Compound & Case & Theory & Remark & Result \\
\hline
bare CoSi2(111), ending in a Si-Co-Si trilayer & reaction [C6H6N]* + Ru(tmm)(CO)3 → [C6H6N]Ru(tmm)(CO)2* + CO (Ru(tmm)(CO)3 = tricarbonyl(trimethylenemethane)ruthenium) at a full inhibitor layer of aniline (bound by aniline → C6H6N* + H*; 3.6 per nm²), 1.10 nm² cell, gas at 10 Pa & transition-state theory on rev-vdW-DF2//r²SCAN+rVV10 & not checked against measurements; from a constrained structure, not a true saddle; with estimated vibrations & log k (base 10, k in s⁻¹) for the surface reaction from the adsorbed state at 250 °C -40.1 \\
clean Cu(111) & reaction [C4H9S]* + Si(OH)(OtBu)3 → OH* + [C4H9S]Si(OtBu)3 (Si(OH)(OtBu)3 = tris(tert-butoxy)(hydroxy)silane) at a full inhibitor layer of butanethiol (bound by BuSH → C4H9S* + ½ H2; 6.1 per nm²), 1.48 nm² periodic slab, gas held at 10 Pa & transition-state theory on optB88-vdW//r²SCAN+rVV10 & not checked against measurements; a surface atom is drawn up, over an unknown barrier; an inhibitor lifts off the surface, over an unknown barrier; from a constrained structure, not a true saddle; the final products' energy is unknown; with estimated vibrations & base-10 logarithm of the per-site net rate in s⁻¹ at 150 °C, assuming no competing reactions -43.3; base-10 logarithm of the per-site net rate in s⁻¹ at 250 °C, assuming no competing reactions -35.3; base-10 logarithm of the per-site net rate in s⁻¹ at 350 °C, assuming no competing reactions -29.9 \\
amorphous SiO2 with 4.1 OH per nm² & reaction O-H* + RuCpEt(CO)2 → O-Ru(C5H5)(CO)2* + C2H6 (RuCpEt(CO)2 = dicarbonyl(cyclopentadienyl)(ethyl)ruthenium) at a full inhibitor layer of bis(dimethylamino)dimethylsilane (bound by SiMe2(NMe2)2 + H* → SiC4H12N* + C2H7N; 2.1 per nm²), less one molecule per cell,, 1.45 nm² cell, gas at 10 Pa & transition-state theory on r²SCAN+rVV10 & not checked against measurements; one patch of a glass that a learned potential made; the reference layer relaxed to a lower form; the slab has a lower form; with estimated vibrations & log10 of the rate coefficient for desorption of the gaseous product in s⁻¹ at 250 °C 12.6; log10 of the reactive sticking coefficient at 250 °C -16.3 \\
H/O/TiN(111) with a full O layer on the next-layer N sites and an H:O ratio of 1:3, H sitting on O & reaction O-H* + CoCp(CO)2 → O-Co(CO)2* + CpH (CoCp(CO)2 = dicarbonyl(cyclopentadienyl)cobalt), 0.93 nm² periodic slab, gas held at 10 Pa & transition-state theory on optB88-vdW//r²SCAN+rVV10 & not checked against measurements; a structure isn't fully relaxed & Arrhenius activation energy for product desorption into the gas phase at 250 °C 0.91 eV; log10 of the rate coefficient for desorption of the gaseous product in s⁻¹ at 250 °C 9.0 \\
amorphous HfO2 with 6.7 OH per nm² & reaction O-H* + LaCp3 → O-La(C5H5)2* + CpH (LaCp3 = tris(cyclopentadienyl)lanthanum) at a full inhibitor layer of butanethiol (bound by BuSH + OH* → C4H9S* + H2O; 3.3 per nm²), 1.19 nm² cell & r²SCAN+rVV10 & one patch of a glass that a learned potential made; the inhibitors move aside, over an unknown barrier & Bader charge of the reacting O atom at the transition state -1.27 e; Bader charge of the reacting H atom at the transition state 0.40 e; Bader charge of the reacting La atom at the transition state 1.92 e; Bader charge of the reacting C atom at the transition state -0.20 e \\
bare Ru(0001) & tricarbonyl(trimethylenemethane)ruthenium adsorbed on a full inhibitor layer of FC6H4NH2 (bound by FC6H4NH2 → C6H5NF* + ½ H2; 2.5 per nm²), less one molecule per cell,, 1.57 nm² cell & transition-state theory on r²SCAN+rVV10 & not checked against measurements; it binds more strongly between the inhibitors; with estimated vibrations & Arrhenius desorption activation energy of the intact molecule at 250 °C 0.59 eV; log₁₀ of the Arrhenius prefactor for desorption of the intact molecule, in s⁻¹, at 250 °C 18.2; log10 of the molecular desorption rate constant in s⁻¹ at 150 °C 11.2; log10 of the molecular desorption rate constant in s⁻¹ at 250 °C 12.5 \\
hydroxylated m-ZrO$_2$($\bar{1}$11) slab carrying 4.5 bridging OH per nm² & reaction [C4H9S]* + MoO2Cl2 → Cl* + [C4H9S]MoO2Cl* at a full inhibitor layer of butanethiol (bound by BuSH + OH* → C4H9S* + H2O; 3.0 per nm²), supercell area of 1.33 nm² & optB88-vdW//r²SCAN+rVV10 & not checked against measurements & net reaction energy with reactants and products at infinite separation 0.24 eV \\
clean W(110) & reaction Mo(PhEt)2 → C16H19Mo* + H* (by C-H scission; Mo(PhEt)2 = bis(ethylbenzene)molybdenum) at a full inhibitor layer of butanethiol (bound by BuSH → C4H9S* + ½ H2; 6.1 per nm²), 1.48 nm² periodic slab, gas held at 10 Pa & transition-state theory on rev-vdW-DF2//r²SCAN+rVV10 & not checked against measurements; a structure isn't fully relaxed; from a constrained structure, not a true saddle; the final products' energy is unknown; the inhibitors move aside, over an unknown barrier; with estimated vibrations & base-10 logarithm of the per-site net rate in s⁻¹ at 150 °C, assuming no competing reactions -71.9; base-10 logarithm of the per-site net rate in s⁻¹ at 250 °C, assuming no competing reactions -58.7; base-10 logarithm of the per-site net rate in s⁻¹ at 350 °C, assuming no competing reactions -49.7 \\
amorphous InGaZnO4 with 6.9 OH per nm² & reaction O-H* + Ru(EtCp)2 → O-Ru(EtCp)* + EtCpH (Ru(EtCp)2 = bis(ethylcyclopentadienyl)ruthenium) at a full inhibitor layer of aniline (bound by aniline + OH* → C6H6N* + H2O; 4.3 per nm²), less one molecule per cell,, 1.16 nm² cell & HSE06-D3(BJ)//r²SCAN+rVV10 & not checked against measurements; a spectator ligand has slipped on or left its metal; one patch of a glass that a learned potential made; the slab has a lower form & reaction energy from the separated reactants to the adsorbed products 2.69 eV \\
amorphous RuO$_2$ film on Ru(0001) bearing 3.8 OH/nm² (model of the native oxide on Ru) & reaction O-H* + Ru(tmm)(CO)3 → O-Ru(CO)3(tmm·H)* (Ru(tmm)(CO)3 = tricarbonyl(trimethylenemethane)ruthenium) at a full inhibitor layer of acetylacetone (enol) (bound by Hacac + OH* → C5H7O2* + H2O; 2.5 per nm²), less one molecule per cell,, supercell area of 1.57 nm² & rev-vdW-DF2//r²SCAN+rVV10 & not checked against measurements; from a constrained structure, not a true saddle; its electronic state is in doubt; one patch of a glass that a learned potential made; the true top may be higher & TS energy relative to separated reactants 0.46 eV; increase in TS energy caused by the inhibitor, relative to the uninhibited surface, each at its best site 0.36 eV \\
model of the native oxide film on cobalt, wurtzite CoO(0001) with bridging OH at a surface density of 5.7 nm⁻² & reaction Mo(PhEt)2 → Mo(PhEt)* + PhEt (Mo(PhEt)2 = bis(ethylbenzene)molybdenum), 1.40 nm² periodic slab, gas held at 10 Pa & transition-state theory on optB88-vdW//r²SCAN+rVV10 & r2SCAN+rVV10 missed its lab check on sticking probabilities; a lower path may exist; this method nearly closes the oxide's gap & base-10 logarithm of the per-site net rate in s⁻¹ at 150 °C, assuming no competing reactions 3.6; base-10 logarithm of the per-site net rate in s⁻¹ at 250 °C, assuming no competing reactions 2.7; base-10 logarithm of the per-site net rate in s⁻¹ at 350 °C, assuming no competing reactions 2.1; base-10 logarithm of the per-site net rate in s⁻¹ at 450 °C, assuming no competing reactions 1.7 \\
a-Si$_3$N$_4$ slab terminated by NH$_2$ (4.3 nm⁻²) and NH (4.3 nm⁻²) & reaction N-H* + SiHCl3 → N-SiHCl2* + HCl, 1.16 nm² periodic slab, gas held at 10 Pa & transition-state theory on r²SCAN+rVV10 & this method missed its lab check on sticking probabilities; a lower path may exist; an adduct forms first, over the path's highest saddle; its edge-sharing tetrahedra may be unusually reactive; one patch of a glass that a learned potential made; the slab has a lower form & log10 of the reactive sticking coefficient at 250 °C -3.8 \\
bare Pt(111) & reaction Ru(dmpd)2 → C14H21Ru* + H* (by C-H scission; Ru(dmpd)2 = bis(2,4-dimethylpentadienyl)ruthenium), 1.07 nm² cell & rev-vdW-DF2//r²SCAN+rVV10 & r2SCAN+rVV10 missed its lab check on barriers; a higher saddle may lie on the way; its electronic state is in doubt; the adsorbed molecule has a nearly broken bond & activation energy from the adsorbed state 1.17 eV \\
clean distorted cubic-phase TaN(100) & reaction HfCl4 → HfCl3* + Cl* at a full inhibitor layer of (dimethylamino)trimethylsilane (bound by SiMe3(NMe2) → SiC5H14N* + ½ H2; 1.9 per nm²), less one molecule per cell,, 1.54 nm² periodic slab, gas held at 10 Pa & transition-state theory on optB88-vdW//r²SCAN+rVV10 & not checked against measurements; its electronic state is in doubt; the ideal slab's distortion is peculiar to this cell; with estimated vibrations & Arrhenius E$_a$ of the reaction from the adsorbed state at 250 °C 0.56 eV; log k (base 10, k in s⁻¹) for the surface reaction from the adsorbed state at 250 °C 7.7; log10 of the reverse rate constant in s⁻¹ at 250 °C 7.5; log10 of forward reaction events per site per second at 250 °C, disregarding the reverse reaction 4.1 \\
hydrogen-passivated Si$_{0.5}$Ge$_{0.5}$(100)-(2×1) surface with a single H on every dimer atom & reaction Si-H* + PH2(tBu) → Si-PH(tBu)* + H2 (PH2(tBu) = (tert-butyl)phosphine), supercell area of 1.22 nm² & rev-vdW-DF2//r²SCAN+rVV10 & not checked against measurements; one random arrangement of the alloy; the gaseous product is hardly bound there & reaction energy from the separated reactants to the adsorbed products -0.07 eV \\
amorphous WO3 with 4.1 OH per nm² (a model of tungsten's native oxide) & reaction O-[C5H13O2Si]* + HfCl4 → O-HfCl3* + [C5H13O2Si]Cl at a full inhibitor layer of trimethoxy(propyl)silane (bound by Si(nPr)(OMe)3 + H* → SiC5H13O2* + CH4O; 2.0 per nm²), less one molecule per cell,, 1.46 nm² cell, gas at 10 Pa & transition-state theory on rev-vdW-DF2//r²SCAN+rVV10 & not checked against measurements; a higher saddle may lie on the way; an unconfirmed saddle; one patch of a glass that a learned potential made; the by-product is still bonded; with estimated vibrations & base-10 logarithm of the per-site net rate in s⁻¹ at 150 °C, assuming no competing reactions -16.7; base-10 logarithm of the per-site net rate in s⁻¹ at 250 °C, assuming no competing reactions -12.1; base-10 logarithm of the per-site net rate in s⁻¹ at 350 °C, assuming no competing reactions -10.3 \\
AlN(0001), with NH2 on three in four of the top Al atoms and NH3 on the rest, carrying the product of Mo(MeCp)(CO)2(NO) → Mo(MeCp)(CO)(NO)* + CO & reaction Mo(MeCp)(CO)(NO)* + H2 → Mo(MeCp)(CO)(NO)(H2) (which leaves the surface), 1.00 nm² periodic slab, gas held at 10 Pa & transition-state theory on r²SCAN+rVV10 & not checked against measurements; the polar slab has an unscreened field & log10 of the rate coefficient for desorption of the gaseous product in s⁻¹ at 250 °C 12.5; log10 of the reactive sticking coefficient at 250 °C -9.5 \\
clean Mo(110) & reaction Ru(EtCp)(dmpd) → Ru(EtCp)* + dmpd* (Ru(EtCp)(dmpd) = (2,4-dimethylpentadienyl)(ethylcyclopentadienyl)ruthenium), 1.12 nm² periodic slab, gas held at 10 Pa & transition-state theory on r²SCAN+rVV10 & this method missed its lab check on sticking probabilities; a higher saddle may lie on the way; crowded by its periodic images; the adsorbed molecule has a nearly broken bond; with estimated vibrations & base-10 logarithm of the per-site net rate in s⁻¹ at 150 °C, assuming no competing reactions 2.7; base-10 logarithm of the per-site net rate in s⁻¹ at 250 °C, assuming no competing reactions 4.0; base-10 logarithm of the per-site net rate in s⁻¹ at 350 °C, assuming no competing reactions 4.1; base-10 logarithm of the per-site net rate in s⁻¹ at 450 °C, assuming no competing reactions 4.1 \\
a-MoO$_3$ surface (4.1 OH nm⁻²) representing the native oxide of molybdenum & reaction [C2H3O2]* + MoCl5 → Cl* + [C2H3O2]MoCl4* at a full inhibitor layer of acetic acid (bound by AcOH + OH* → C2H3O2* + H2O; 4.1 per nm²), less one molecule per cell,, supercell area of 1.46 nm² & rev-vdW-DF2//r²SCAN+rVV10 & not checked against measurements; an unconfirmed saddle; one patch of a glass that a learned potential made; the reference layer relaxed to a lower form & activation energy from the adsorbed state 1.30 eV \\
Cu$_2$O(100) with 5.6 bridging OH/nm² (model of native copper oxide) & bis(ethylcyclopentadienyl)ruthenium adsorbed on a full inhibitor layer of 3-hexyne (bound by hexyne + H* → C6H11*; 2.8 per nm²), supercell area of 1.43 nm² & transition-state theory on HSE06-D3(BJ)//r²SCAN+rVV10 & not checked against measurements; with estimated vibrations & Arrhenius desorption activation energy of the intact molecule at 250 °C 0.64 eV; log10 of the molecular desorption rate constant in s⁻¹ at 150 °C 10.6; log10 of the molecular desorption rate constant in s⁻¹ at 250 °C 12.1; log10 of the molecular desorption rate constant in s⁻¹ at 350 °C 13.1 \\
a-Al$_2$O$_3$ with a surface OH coverage of 7.2 per nm² & bis(acetylacetonato)dioxomolybdenum adsorbed on a full inhibitor layer of (dimethylamino)trimethylsilane (bound by SiMe3(NMe2) + H* → SiC3H9* + C2H7N; 2.7 per nm²), supercell area of 1.11 nm² & r²SCAN+rVV10 & one patch of a glass that a learned potential made; the slab has a lower form & nearest-neighbour distance from the molecule's O to surface H 2.08 Å; vertical position of the precursor's Mo atom relative to the topmost non-hydrogen atom of the unperturbed layer, positive above 0.1 Å; net Bader charge on the adsorbed molecule -0.02 e \\